DFT results

## W diffusion in the fcc Rh matrix, away from grain boundaries
PBEsol results
remark: the same calculation in r2SCAN missed its lab check
E<sub>m</sub> of the substitutional W–Rh vacancy pair: 2.48 eV